Task: estimate the r2SCAN+U linear response, Monte Carlo result for CoNiLa2O6 in P2_1/c (transition: Curie).
Answer: TC (linear response) 417 K